DFT results

Calculations on AgInS<sub>2</sub> (Pmn2<sub>1</sub>) with rev-vdW-DF2 yield a DOS within ~0.2 eV of E<sub>F</sub> of 0.076 states/eV per atom.
Calculations on Cs<sub>2</sub>PbCl<sub>2</sub>At<sub>2</sub> (I4/mmm) (at 6 GPa) with PET-MAD-S 1.6 (machine-learned potential) yield a lowest Γ-point phonon frequency excluding acoustic modes (imaginary reported as negative) of 25.35 cm-1.